{"compound": "BaYZn3GaO7", "space_group": "P63mc", "method": "DFT-r2SCAN", "minimum Ga–O interatomic distance [Å]": 1.84, "minimum Zn–O interatomic distance [Å]": 1.92, "minimum Y–O interatomic distance [Å]": 2.23, "minimum Ba–O interatomic distance [Å]": 2.82}
{"compound": "IrBr3", "space_group": "C2/m", "method": "r2SCAN+rVV10", "minimum Ir–Br interatomic distance [Å]": 2.49}
{"compound": "CdAlSbTe", "space_group": "R3m", "method": "r2SCAN+rVV10", "minimum Al–Te interatomic distance [Å]": 2.65, "minimum Al–Sb interatomic distance [Å]": 2.69, "minimum Cd–Sb interatomic distance [Å]": 2.77}
{"compound": "MgCdS2", "space_group": "Cm", "method": "DFT-r2SCAN", "minimum Mg–S interatomic distance [Å]": 2.44, "minimum Cd–S interatomic distance [Å]": 2.54}
{"compound": "Sr4MnTaO8", "space_group": "Cmmm", "method": "r2SCAN+U", "minimum Mn–O interatomic distance [Å]": 1.94, "minimum Ta–O interatomic distance [Å]": 1.96, "minimum Sr–O interatomic distance [Å]": 2.42}
{"compound": "Ba4Cu2Sc2O9", "space_group": "Fmmm", "method": "DFT-r2SCAN", "minimum Cu–O interatomic distance [Å]": 1.80, "minimum Sc–O interatomic distance [Å]": 2.06, "minimum Ba–O interatomic distance [Å]": 2.69}
{"compound": "Ga2Te5", "space_group": "C2/m", "method": "r2SCAN+rVV10", "minimum Ga–Te interatomic distance [Å]": 2.57, "first-neighbor distance r(Te–Te) [Å]": 3.02}
{"compound": "pyrite-type ZnSe2", "space_group": "Pa-3", "method": "DFT-r2SCAN", "first-neighbor distance r(Se–Se) [Å]": 2.37, "minimum Zn–Se interatomic distance [Å]": 2.65}
{"compound": "BaBiSbO6", "space_group": "P-31c", "method": "DFT-r2SCAN", "minimum Sb–O interatomic distance [Å]": 2.00, "minimum Bi–O interatomic distance [Å]": 2.11, "minimum Ba–O interatomic distance [Å]": 2.72}
{"compound": "BiGaSeO6", "space_group": "P-31c", "method": "DFT-r2SCAN", "minimum Se–O interatomic distance [Å]": 1.81, "minimum Ga–O interatomic distance [Å]": 1.97, "minimum Bi–O interatomic distance [Å]": 2.38}
{"compound": "α-Li3BN2", "method": "DFT-r2SCAN", "minimum B–N interatomic distance [Å]": 1.34, "minimum Li–N interatomic distance [Å]": 1.94}
{"compound": "BiIr2O6", "space_group": "P-31m", "method": "DFT-r2SCAN", "minimum Ir–O interatomic distance [Å]": 1.98, "minimum Bi–O interatomic distance [Å]": 2.36}